First-principles data

Crystal; Symmetry; Method; Longitudinal speed of sound in a polycrystal [km/s]; Transverse speed of sound in a polycrystal [km/s]; Elastic Debye temperature [K]
YTaN2O; Ima2; PBEsol; 6.574; 3.548; 511.7